formula & symmetry & system & theory & remark & length of the most stretched Al–Sc bond at 17.5% tensile strain [angstrom] & length of the most stretched Al–Sc bond at 20% tensile strain [angstrom] & length of the most stretched Al–Sc bond at 22.5% tensile strain [angstrom] & length of the most stretched Al–Sc bond at 25% tensile strain [angstrom] & length of the most stretched Al–Sc bond at 27.5% tensile strain [angstrom] \\
\hline
scandium trialuminide & Pm-3m & L12 structure, in tension along [211], other stresses relaxed & r²SCAN & past the first instability in r2SCAN & 3.263 & 3.318 & 3.374 & 3.430 & 3.486 \\